Computed values

Task: estimate the PET-OMAD-S (machine-learned potential) result for Al6N5As (Pm).
Answer: E_f -1.07 eV per atom

Task: estimate the PBE+D2 result for rhombohedral In2PAs (R3m, #160) (remark: doubtful: it includes the strain energy of another functional's geometry).
Answer: E_f 0.02 eV per atom

Task: estimate the PBEsol result for monoclinic Ru3Al4 (Cm, #8).
Answer: E_f -0.41 eV per atom

Q: What does LDA give for trigonal Na3LiS4 (P-3m1, #164)?
A: The E_f is -0.94 eV per atom.

Task: estimate the r²SCAN result for orthorhombic InGaNSb (Pmm2, #25) (remark: doubtful: it includes the strain energy of another functional's geometry).
Answer: E_f 0.03 eV per atom

Q: What does PBE give for MnCoNi2 (F-43m)?
A: The E_f is 0.07 eV per atom.

Task: estimate the PBE result for PtNiGe2 (Pmc21).
Answer: E_f -0.39 eV per atom

Q: What does AM05 give for InAgO (P4/mmm)?
A: The E_f is -0.19 eV per atom.